At the PBE level, HgPbSeTe in R3m, no. 160 shows an elastic modulus C11 of 37.07 GPa, an elastic modulus C12 of 29.46 GPa, an elastic modulus C13 of 27.33 GPa, an elastic modulus C33 of 36.51 GPa and an elastic modulus C44 of -1.74 GPa. At the PBE level, Ba3AsBi in P6_3/mmc, no. 194 shows an elastic modulus C11 of 34.44 GPa, an elastic modulus C12 of 7.70 GPa, an elastic modulus C13 of 6.75 GPa, an elastic modulus C33 of 30.79 GPa and an elastic modulus C44 of -15.59 GPa. At the SevenNet-0 (machine-learned potential) level, CoRuAl in F-43m shows an elastic modulus C11 of 121.0 GPa, an elastic modulus C12 of 97.36 GPa and an elastic modulus C44 of -42.98 GPa. At the PET-OMat-S (machine-learned potential) level, face-centered tetragonal In (remark: doubtful) shows an elastic modulus C11 of 43.36 GPa, an elastic modulus C12 of 35.28 GPa, an elastic modulus C13 of 35.14 GPa, an elastic modulus C33 of 43.14 GPa and an elastic modulus C44 of -0.08 GPa. Experiment gives it a C11 of 44.5 GPa (single crystal, 293 K), a C12 of 40 GPa (single crystal), a C13 of 41.5 GPa (tetragonal, single crystal), a C33 of 44.4 GPa (single crystal, 293 K) and a C44 of 6.55 GPa (single crystal, 293 K). At the MACE-MPA-0 (machine-learned potential) level, CaCdAsI in P-6m2, no. 187 shows an elastic modulus C11 of 31.74 GPa, an elastic modulus C12 of 39.12 GPa, an elastic modulus C13 of 12.44 GPa, an elastic modulus C33 of 87.40 GPa and an elastic modulus C44 of 9.70 GPa. At the PET-OMat-S (machine-learned potential) level, InBN2 in R3m, no. 160 shows an elastic modulus C11 of -183.4 GPa, an elastic modulus C12 of 504.8 GPa, an elastic modulus C13 of 103.5 GPa, an elastic modulus C33 of 488.9 GPa and an elastic modulus C44 of 46.45 GPa. At the PBEsol level, BeTe3 in P-421m (remark: doubtful: the cell is unstable against strain in DFT) shows an elastic modulus C11 of 48.12 GPa, an elastic modulus C12 of 59.69 GPa, an elastic modulus C13 of 18.28 GPa, an elastic modulus C33 of 24.99 GPa, an elastic modulus C44 of 3.39 GPa and a VRH shear modulus G of 9.43 GPa. At the PET-OMat-S (machine-learned potential) level, Ir2GeSi in P4/mmm, no. 123 shows an elastic modulus C11 of 336.1 GPa, an elastic modulus C12 of 103.4 GPa, an elastic modulus C13 of 58.74 GPa, an elastic modulus C33 of 391.6 GPa and an elastic modulus C44 of -64.29 GPa. At the SevenNet-l3i5 (machine-learned potential) level, L21 FeNi2Si shows an elastic modulus C11 of 132.5 GPa, an elastic modulus C12 of 173.1 GPa and an elastic modulus C44 of 48.76 GPa. At the PBE level, HgSn2 in Fm-3m, no. 225 shows an elastic modulus C11 of 48.87 GPa, an elastic modulus C12 of 37.97 GPa and an elastic modulus C44 of -7.14 GPa. At the PET-OMAD-S+D3(BJ) (machine-learned potential) level, PbGeAs2 in R3m, no. 160 shows an elastic modulus C11 of 56.31 GPa, an elastic modulus C12 of 19.30 GPa, an elastic modulus C13 of 10.76 GPa, an elastic modulus C33 of 59.39 GPa and an elastic modulus C44 of -13.06 GPa. According to SevenNet-l3i5 (machine-learned potential), TiZr2Ge in R-3m, no. 166 (remark: not the ground state) has an elastic modulus C11 of 135.5 GPa, an elastic modulus C12 of 109.5 GPa, an elastic modulus C13 of 101.9 GPa, an elastic modulus C33 of 143.1 GPa, an elastic modulus C44 of 5.45 GPa and a frequency of the highest optical mode at Γ in the computed cell of 201.0 1/cm. At the PBEsol level, cubic TiH2 (remark: doubtful: the cell is unstable against strain in DFT) shows an elastic modulus C11 of 128.1 GPa, an elastic modulus C12 of 163.2 GPa and an elastic modulus C44 of -14.95 GPa. At the PET-OMAD-S+D3(BJ) (machine-learned potential) level, cubic Ag2O in Pn-3m, no. 224 shows an elastic modulus C11 of 88.74 GPa, an elastic modulus C12 of 98.06 GPa and an elastic modulus C44 of -5.74 GPa. At the AM05 level, rock-salt VO in Fm-3m, no. 225 (remark: not the ground state; doubtful: the cell is unstable against strain in DFT) shows an elastic modulus C11 of 502.1 GPa, an elastic modulus C12 of 156.1 GPa and an elastic modulus C44 of -76.72 GPa. According to PBE, Na2O in P63/mmc (remark: doubtful: the cell is unstable against strain in DFT) has an elastic modulus C11 of 58.83 GPa, an elastic modulus C12 of 94.24 GPa, an elastic modulus C13 of 19.61 GPa, an elastic modulus C33 of 35.15 GPa and an elastic modulus C44 of 29.71 GPa. According to SevenNet-0 (machine-learned potential), Ti2W2Co5Ni in P4/mmm has an elastic modulus C11 of 159.2 GPa, an elastic modulus C12 of 226.1 GPa, an elastic modulus C13 of 183.8 GPa, an elastic modulus C33 of 326.8 GPa and an elastic modulus C44 of 73.27 GPa. At the PBE level, B2 NbRu in Pm-3m (remark: doubtful: the cell is unstable against strain in DFT) shows an elastic modulus C11 of 136.7 GPa, an elastic modulus C12 of 286.6 GPa and an elastic modulus C44 of 70.80 GPa. According to SevenNet-l3i5 (machine-learned potential), Fe2CoAu in P4/mmm, no. 123 (remark: doubtful: it relaxed to a cell whose proportions differ from the given one's by over 8%) has an elastic modulus C11 of 189.1 GPa, an elastic modulus C12 of 190.1 GPa, an elastic modulus C13 of 186.2 GPa, an elastic modulus C33 of 251.4 GPa and an elastic modulus C44 of 98.07 GPa. At the PET-OMat-S (machine-learned potential) level, Zr2PdNi in P4/mmm, no. 123 shows an elastic modulus C11 of 112.2 GPa, an elastic modulus C12 of 133.0 GPa, an elastic modulus C13 of 131.5 GPa, an elastic modulus C33 of 167.8 GPa and an elastic modulus C44 of 26.61 GPa. At the PET-OMAD-S+D3(BJ) (machine-learned potential) level, YVN2Br2 in R3m, no. 160 shows an elastic modulus C11 of 102.0 GPa, an elastic modulus C12 of 98.96 GPa, an elastic modulus C13 of 25.04 GPa, an elastic modulus C33 of 71.81 GPa and an elastic modulus C44 of 15.88 GPa. According to LDA, ilmenite AgSbO3 (remark: doubtful: the cell is unstable against strain in DFT) has an elastic modulus C11 of 215.2 GPa, an elastic modulus C12 of 125.6 GPa, an elastic modulus C13 of 84.19 GPa, an elastic modulus C33 of 102.6 GPa and an elastic modulus C44 of -8.29 GPa. According to SevenNet-0 (machine-learned potential), Au3Bi2 in P-3m1, no. 164 has an elastic modulus C11 of 79.04 GPa, an elastic modulus C12 of 82.38 GPa, an elastic modulus C13 of 65.65 GPa, an elastic modulus C33 of 80.64 GPa and an elastic modulus C44 of 5.56 GPa. According to PBE, NaAgIBr in R3m has an elastic modulus C11 of 20.01 GPa, an elastic modulus C12 of 20.89 GPa, an elastic modulus C13 of 12.09 GPa, an elastic modulus C33 of 27.29 GPa and an elastic modulus C44 of 1.53 GPa. According to LDA, YGa3N4 in Pm-3m, no. 221 has an elastic modulus C11 of 286.6 GPa, an elastic modulus C12 of 148.9 GPa and an elastic modulus C44 of 144.3 GPa. According to rev-vdW-DF2, LiCl in I4/mmm, no. 139 has an elastic modulus C11 of 71.18 GPa, an elastic modulus C12 of 11.97 GPa, an elastic modulus C13 of 0.30 GPa, an elastic modulus C33 of 16.53 GPa and an elastic modulus C44 of -3.77 GPa. According to SevenNet-0 (machine-learned potential), PdPtSe2 in P-3m1 has an elastic modulus C11 of 126.8 GPa, an elastic modulus C12 of 133.2 GPa, an elastic modulus C13 of 101.4 GPa, an elastic modulus C33 of 171.8 GPa and an elastic modulus C44 of -0.62 GPa. At the PBE level, B2 ZrPd in Pm-3m (remark: doubtful: the cell is unstable against strain in DFT) shows an elastic modulus C11 of 131.5 GPa, an elastic modulus C12 of 143.3 GPa and an elastic modulus C44 of 34.03 GPa. According to MACE-MPA-0+D3(BJ) (machine-learned potential), Al2NP in P-6m2, no. 187 has an elastic modulus C11 of 203.2 GPa, an elastic modulus C12 of 241.1 GPa, an elastic modulus C13 of 15.63 GPa, an elastic modulus C33 of 117.3 GPa and an elastic modulus C44 of 21.40 GPa. At the SevenNet-l3i5 (machine-learned potential) level, LaAl2Zn2 in P-3m1, no. 164 shows an elastic modulus C11 of 78.88 GPa, an elastic modulus C12 of 40.39 GPa, an elastic modulus C13 of 52.37 GPa, an elastic modulus C33 of 85.10 GPa and an elastic modulus C44 of -7.96 GPa. At the PBEsol level, CaZnO2 in P-4m2, no. 115 (remark: doubtful: the cell is unstable against strain in DFT) shows an elastic modulus C11 of 166.8 GPa, an elastic modulus C12 of 186.7 GPa, an elastic modulus C13 of 76.70 GPa, an elastic modulus C33 of 55.81 GPa and an elastic modulus C44 of 20.27 GPa. At the SevenNet-0 (machine-learned potential) level, NbZr2TiO8 in I-4, no. 82 shows an elastic modulus C11 of -66.54 GPa, an elastic modulus C12 of 458.7 GPa, an elastic modulus C13 of 76.80 GPa, an elastic modulus C33 of 224.5 GPa and an elastic modulus C44 of 16.51 GPa.